DFT results

## gas-phase negative ion formation via e⁻ + BH2(PH3) → BH(PH3) + H⁻
PBE0-D3(BJ)//ωB97X-D3(BJ) results
remark: not checked against measurements
reaction threshold energy from thermochemistry at 0 K: 3.47 eV

## gas-phase DI channel e⁻ + AuI2 → 2e⁻ + AuI⁺ + I
ωB97M-V//ωB97X-D3(BJ) results
remark: not checked against measurements
reaction threshold energy from thermochemistry at 0 K: 10.54 eV

## gas-phase dissociative ionization e⁻ + CuCp(NMe3) → CuCp⁺ + NMe3 + 2 e⁻
r2SCAN-D4//ωB97X-D3(BJ) results
remark: not checked against measurements
reaction threshold energy from thermochemistry at 0 K: 9.13 eV

## gas-phase DI channel e⁻ + VOF3 → 2e⁻ + VOF2⁺ + F
CCSD(T)//ωB97X-D3(BJ) results
remark: not checked against measurements; some of this molecule's thresholds have a large triples correction
reaction threshold energy from thermochemistry at 0 K: 15.31 eV

## gas-phase ion-pair formation e⁻ + AlMe3(CO) → AlMe2(CO)⁺ + CH3⁻ + e⁻
ωB97M-V//ωB97X-D3(BJ) results
remark: not checked against measurements
reaction threshold energy from thermochemistry at 0 K: 9.19 eV

## gas-phase ion-pair formation e⁻ + Si(vinyl)Cl2 → Si(vinyl)Cl⁺ + Cl⁻ + e⁻
ωB97M-V//ωB97X-D3(BJ) results
remark: not checked against measurements
reaction threshold energy from thermochemistry at 0 K: 8.08 eV

## the gas-phase dissociative ionization e⁻ + SiF3(hfac) → SiF3 + hfac⁺ (rearranged) + 2 e⁻, hfac: hexafluoroacetylacetonato
ωB97M-V//ωB97X-D3(BJ) results
remark: not checked against measurements
reaction threshold energy from thermochemistry at 0 K: 14.70 eV

## gas-phase dissociative attachment (e + PtO(OH)2 → OH + PtO(OH)⁻)
ωB97M-V//ωB97X-D3(BJ) results
remark: not checked against measurements
reaction threshold energy from thermochemistry at 0 K: -0.69 eV

## gas-phase dissociative electron attachment e⁻ + AlH(iPr) → Al(iPr) + H⁻
r2SCAN-D4//ωB97X-D3(BJ) results
remark: not checked against measurements
reaction threshold energy from thermochemistry at 0 K: 1.57 eV

## the gas-phase dissociative electron attachment e⁻ + WF5Cl → WF5 + Cl⁻
B2GP-PLYP-D3(BJ)//ωB97X-D3(BJ) results
remark: not checked against measurements
reaction threshold energy from thermochemistry at 0 K: -0.19 eV

## gas-phase dissociative electron attachment e⁻ + ZnH(NEtMe) → Zn(NEtMe)⁻ + H
CCSD(T)//ωB97X-D3(BJ) results
remark: not checked against measurements
reaction threshold energy from thermochemistry at 0 K: 2.15 eV

## dissociative attachment process e + GeF(OH)2 → F + Ge(OH)2⁻ in the gas phase
CCSD(T)//ωB97X-D3(BJ) results
remark: not checked against measurements
reaction threshold energy from thermochemistry at 0 K: 3.05 eV

## gas-phase ion-pair formation e⁻ + Ti(NHMe)(OMe)3 → Ti(OMe)3⁻ + NHMe⁺ (rearranged) + e⁻
PBE0-D3(BJ)//ωB97X-D3(BJ) results
remark: not checked against measurements
reaction threshold energy from thermochemistry at 0 K: 9.25 eV

## gas-phase negative ion formation via e⁻ + SiH2(OH)2 → SiH(OH)2 + H⁻
ωB97M-V//ωB97X-D3(BJ) results
remark: not checked against measurements
reaction threshold energy from thermochemistry at 0 K: 3.28 eV

## production of GeH3⁻ plus ZrCl3 by dissociative attachment of a free electron to vapor-phase Zr(GeH3)Cl3
r2SCAN-D4//ωB97X-D3(BJ) results
remark: not checked against measurements
reaction threshold energy from thermochemistry at 0 K: 0.70 eV

## the gas-phase ion-pair formation e⁻ + RhCp(CO)(CNMe) → RhCp(CO)⁺ + CNMe⁻ (as loosely held pieces) + e⁻, CNMe: methyl isocyanide
ωB97M-V//ωB97X-D3(BJ) results
remark: not checked against measurements; far from the other functionals
reaction threshold energy from thermochemistry at 0 K: 9.17 eV

## gas-phase dissociative ionization e⁻ + Me2S → CH3SCH2 + H⁺ + 2 e⁻, parent molecule: dimethyl sulfide
PBE0-D3(BJ)//ωB97X-D3(BJ) results
remark: not checked against measurements
reaction threshold energy from thermochemistry at 0 K: 17.44 eV

## AlH3⁺ + AsH3 + 2e⁻ channel in electron ionization of gas-phase AlH3(AsH3)
B2GP-PLYP-D3(BJ)//ωB97X-D3(BJ) results
remark: not checked against measurements
reaction threshold energy from thermochemistry at 0 K: 10.79 eV

## gas-phase dissociative ionization e⁻ + Li(dmae) → Li + dmae⁺ (rearranged) + 2 e⁻, dmae: 2-dimethylaminoethoxo
CCSD(T)//ωB97X-D3(BJ) results
remark: not checked against measurements
reaction threshold energy from thermochemistry at 0 K: 9.15 eV

## gas-phase dissociative electron attachment e⁻ + Hf(NMe2)2(OH)2 → Hf(NMe2)2(OH) + OH⁻
r2SCAN-D4//ωB97X-D3(BJ) results
remark: not checked against measurements
reaction threshold energy from thermochemistry at 0 K: 3.93 eV

## gas-phase negative ion formation via e⁻ + MoH2Cl → MoH2 + Cl⁻
CCSD(T)//ωB97X-D3(BJ) results
remark: not checked against measurements
reaction threshold energy from thermochemistry at 0 K: 0.39 eV

## dissociative attachment process e + BHF → F + BH⁻ in the gas phase
CCSD(T)//ωB97X-D3(BJ) results
remark: not checked against measurements
reaction threshold energy from thermochemistry at 0 K: 6.10 eV

## the gas-phase dissociative electron attachment e⁻ + AlCl3(CO) → AlCl3⁻ + CO
B2GP-PLYP-D3(BJ)//ωB97X-D3(BJ) results
remark: not checked against measurements
reaction threshold energy from thermochemistry at 0 K: -0.81 eV

## gas-phase electron-impact dissociative ionization Nb(O)H + e⁻ → H⁺ + NbO + 2e⁻
PBE0-D3(BJ)//ωB97X-D3(BJ) results
remark: not checked against measurements
reaction threshold energy from thermochemistry at 0 K: 16.22 eV

## dissociative attachment process e + SiClI3 → Cl + SiI3⁻ in the gas phase
B2GP-PLYP-D3(BJ)//ωB97X-D3(BJ) results
remark: not checked against measurements
reaction threshold energy from thermochemistry at 0 K: 1.05 eV

## the gas-phase dissociative ionization e⁻ + CI2 → CI⁺ + I + 2 e⁻
r2SCAN-D4//ωB97X-D3(BJ) results
reaction threshold energy from thermochemistry at 0 K: 10.86 eV

## gas-phase ion-pair formation e⁻ + GaMe2(SiCl3) → GaMe2⁺ + SiCl3⁻ + e⁻
PBE0-D3(BJ)//ωB97X-D3(BJ) results
remark: not checked against measurements
reaction threshold energy from thermochemistry at 0 K: 6.15 eV

## the gas-phase dissociative electron attachment e⁻ + SiCl3(NSi2H6) → SiCl3 + NSi2H6⁻
r2SCAN-D4//ωB97X-D3(BJ) results
remark: not checked against measurements
reaction threshold energy from thermochemistry at 0 K: 1.70 eV

## gas-phase dissociative electron attachment e⁻ + HfEtCl3 → HfEtCl2 + Cl⁻
PBE0-D3(BJ)//ωB97X-D3(BJ) results
remark: not checked against measurements
reaction threshold energy from thermochemistry at 0 K: 1.87 eV

## gas-phase dissociative ionization e⁻ + SiCpMe3 → SiMe3 + Cp⁺ + 2 e⁻
PBE0-D3(BJ)//ωB97X-D3(BJ) results
remark: not checked against measurements
reaction threshold energy from thermochemistry at 0 K: 11.34 eV

## the gas-phase dissociative ionization e⁻ + RuCp(CO)2 → Ru(CO)2 + Cp⁺ + 2 e⁻
PBE0-D3(BJ)//ωB97X-D3(BJ) results
remark: not checked against measurements
reaction threshold energy from thermochemistry at 0 K: 12.31 eV

## gas-phase electron-impact dissociative ionization ZrH2F + e⁻ → F⁺ + ZrH2 + 2e⁻
ωB97M-V//ωB97X-D3(BJ) results
remark: not checked against measurements
reaction threshold energy from thermochemistry at 0 K: 24.36 eV